{"formula": "Ca2Ag5Ga3", "sg": "Cmc21", "xc": "DFT-r2SCAN", "mean Bader basin volume (Ca) [Å³]": 13.9, "mean Bader basin volume (Ag) [Å³]": 22.6, "mean Bader basin volume (Ga) [Å³]": 19.6}
{"formula": "MnIrZn2", "sg": "I4/mmm", "xc": "DFT-r2SCAN", "mean Bader basin volume (Mn) [Å³]": 10.9, "mean Bader basin volume (Ir) [Å³]": 20.5, "mean Bader basin volume (Zn) [Å³]": 11.9}
{"formula": "NaMnCl3", "sg": "R-3", "xc": "r2SCAN+U", "mean Bader basin volume (Na) [Å³]": 9.4, "mean Bader basin volume (Mn) [Å³]": 11.5, "mean Bader basin volume (Cl) [Å³]": 31.8}
{"formula": "Rh5RuTi6", "sg": "Immm", "xc": "DFT-r2SCAN", "mean Bader basin volume (Ti) [Å³]": 9.5, "mean Bader basin volume (Ru) [Å³]": 19.9, "mean Bader basin volume (Rh) [Å³]": 19.9}
{"formula": "Zr4Ni2N", "sg": "Fd-3m", "xc": "DFT-r2SCAN", "mean Bader basin volume (Zr) [Å³]": 14.9, "mean Bader basin volume (Ni) [Å³]": 20.8, "mean Bader basin volume (N) [Å³]": 11.9}
{"formula": "Mo2NbSi6", "sg": "C222", "xc": "DFT-r2SCAN", "mean Bader basin volume (Nb) [Å³]": 13.1, "mean Bader basin volume (Mo) [Å³]": 14.5, "mean Bader basin volume (Si) [Å³]": 13.5}
{"formula": "Na2CuF4", "sg": "P21/c", "xc": "r2SCAN+U", "mean Bader basin volume (Na) [Å³]": 8.0, "mean Bader basin volume (Cu) [Å³]": 9.2, "mean Bader basin volume (F) [Å³]": 14.6}
{"formula": "AuNbS2", "sg": "P63/mmc", "xc": "DFT-r2SCAN", "mean Bader basin volume (Au) [Å³]": 23.4, "mean Bader basin volume (Nb) [Å³]": 13.2, "mean Bader basin volume (S) [Å³]": 19.3}
{"formula": "Cs3I6La", "sg": "P42/m", "xc": "r2SCAN+rVV10", "mean Bader basin volume (Cs) [Å³]": 40.8, "mean Bader basin volume (La) [Å³]": 22.8, "mean Bader basin volume (I) [Å³]": 55.1}
{"formula": "C6H8MnO4S2", "sg": "P21212", "xc": "r2SCAN+rVV10", "mean Bader basin volume (Mn) [Å³]": 10.6, "mean Bader basin volume (H) [Å³]": 5.6, "mean Bader basin volume (C) [Å³]": 7.5, "mean Bader basin volume (O) [Å³]": 15.4, "mean Bader basin volume (S) [Å³]": 22.9}
{"formula": "BaF6InLi", "sg": "P-31c", "xc": "DFT-r2SCAN", "mean Bader basin volume (Li) [Å³]": 3.0, "mean Bader basin volume (Ba) [Å³]": 26.2, "mean Bader basin volume (In) [Å³]": 11.2, "mean Bader basin volume (F) [Å³]": 16.7}
{"formula": "La4SSbSe2", "sg": "Imma", "xc": "r2SCAN+rVV10", "mean Bader basin volume (La) [Å³]": 23.7, "mean Bader basin volume (Sb) [Å³]": 40.9, "mean Bader basin volume (Se) [Å³]": 33.6, "mean Bader basin volume (S) [Å³]": 30.1}
{"formula": "Co2LaSi", "sg": "Cmcm", "xc": "DFT-r2SCAN", "mean Bader basin volume (La) [Å³]": 20.6, "mean Bader basin volume (Co) [Å³]": 16.0, "mean Bader basin volume (Si) [Å³]": 15.8}
{"formula": "Au5Mg3", "sg": "P4/mmm", "xc": "DFT-r2SCAN", "mean Bader basin volume (Mg) [Å³]": 5.6, "mean Bader basin volume (Au) [Å³]": 24.7}
{"formula": "AlBa5I5", "sg": "C2/m", "xc": "r2SCAN+rVV10", "mean Bader basin volume (Ba) [Å³]": 32.3, "mean Bader basin volume (Al) [Å³]": 61.9, "mean Bader basin volume (I) [Å³]": 57.4}
{"formula": "Al2La8Mg", "sg": "Immm", "xc": "DFT-r2SCAN", "mean Bader basin volume (La) [Å³]": 32.1, "mean Bader basin volume (Mg) [Å³]": 30.3, "mean Bader basin volume (Al) [Å³]": 33.9}
{"formula": "La2YSe4", "sg": "Cmcm", "xc": "r2SCAN+rVV10", "mean Bader basin volume (La) [Å³]": 22.7, "mean Bader basin volume (Y) [Å³]": 16.8, "mean Bader basin volume (Se) [Å³]": 35.1}
{"formula": "Al3B4CaO12", "sg": "R32", "xc": "DFT-r2SCAN", "mean Bader basin volume (Ca) [Å³]": 11.4, "mean Bader basin volume (Al) [Å³]": 3.2, "mean Bader basin volume (B) [Å³]": 1.4, "mean Bader basin volume (O) [Å³]": 13.0}
{"formula": "Ba5SrTe6", "sg": "C2/m", "xc": "r2SCAN+rVV10", "mean Bader basin volume (Ba) [Å³]": 29.6, "mean Bader basin volume (Sr) [Å³]": 21.7, "mean Bader basin volume (Te) [Å³]": 56.0}
{"formula": "Ag5Pd7", "sg": "Pmm2", "xc": "DFT-r2SCAN", "mean Bader basin volume (Pd) [Å³]": 15.9, "mean Bader basin volume (Ag) [Å³]": 15.6}
{"formula": "cobaltous chromate", "sg": "I41md", "xc": "r2SCAN+U", "mean Bader basin volume (Co) [Å³]": 6.8, "mean Bader basin volume (Cr) [Å³]": 6.5, "mean Bader basin volume (O) [Å³]": 10.2}
{"formula": "AuCa3Pd2", "sg": "Cmmm", "xc": "DFT-r2SCAN", "mean Bader basin volume (Ca) [Å³]": 13.6, "mean Bader basin volume (Pd) [Å³]": 30.2, "mean Bader basin volume (Au) [Å³]": 32.0}
{"formula": "Rb2S3Sn", "sg": "P-1", "xc": "r2SCAN+rVV10", "mean Bader basin volume (Rb) [Å³]": 29.1, "mean Bader basin volume (Sn) [Å³]": 18.9, "mean Bader basin volume (S) [Å³]": 38.3}
{"formula": "C2O3F6", "sg": "P-1", "xc": "r2SCAN+rVV10", "mean Bader basin volume (C) [Å³]": 1.9, "mean Bader basin volume (O) [Å³]": 12.1, "mean Bader basin volume (F) [Å³]": 14.5}
{"formula": "Br6GaKTh", "sg": "P-31c", "xc": "r2SCAN+rVV10", "mean Bader basin volume (K) [Å³]": 22.4, "mean Bader basin volume (Ga) [Å³]": 23.8, "mean Bader basin volume (Th) [Å³]": 21.4, "mean Bader basin volume (Br) [Å³]": 43.5}
{"formula": "MgRu4Y5", "sg": "P4/mmm", "xc": "DFT-r2SCAN", "mean Bader basin volume (Y) [Å³]": 15.8, "mean Bader basin volume (Mg) [Å³]": 28.1, "mean Bader basin volume (Ru) [Å³]": 26.6}
{"formula": "La2O2OsP2Ru", "sg": "P-4m2", "xc": "DFT-r2SCAN", "mean Bader basin volume (La) [Å³]": 19.3, "mean Bader basin volume (Ru) [Å³]": 16.9, "mean Bader basin volume (Os) [Å³]": 19.1, "mean Bader basin volume (P) [Å³]": 19.2, "mean Bader basin volume (O) [Å³]": 13.3}
{"formula": "C12H12CdN4O5S", "sg": "P-1", "xc": "r2SCAN+rVV10", "mean Bader basin volume (Cd) [Å³]": 15.3, "mean Bader basin volume (C) [Å³]": 9.7, "mean Bader basin volume (O) [Å³]": 17.3, "mean Bader basin volume (N) [Å³]": 14.4, "mean Bader basin volume (H) [Å³]": 4.9, "mean Bader basin volume (S) [Å³]": 24.8}
{"formula": "AgGa2Y3", "sg": "P-3m1", "xc": "DFT-r2SCAN", "mean Bader basin volume (Y) [Å³]": 17.2, "mean Bader basin volume (Ag) [Å³]": 28.4, "mean Bader basin volume (Ga) [Å³]": 29.7}
{"formula": "Sr2FeRhO6", "sg": "Fm-3m", "xc": "r2SCAN+U", "mean Bader basin volume (Sr) [Å³]": 15.7, "mean Bader basin volume (Fe) [Å³]": 7.1, "mean Bader basin volume (Rh) [Å³]": 9.7, "mean Bader basin volume (O) [Å³]": 12.1}
{"formula": "Mo6SrTe6", "sg": "P-6", "xc": "r2SCAN+rVV10", "mean Bader basin volume (Sr) [Å³]": 19.9, "mean Bader basin volume (Mo) [Å³]": 15.3, "mean Bader basin volume (Te) [Å³]": 37.6}
{"formula": "Bi2GeO5", "sg": "Cmc21", "xc": "DFT-r2SCAN", "mean Bader basin volume (Bi) [Å³]": 18.5, "mean Bader basin volume (Ge) [Å³]": 8.2, "mean Bader basin volume (O) [Å³]": 14.4}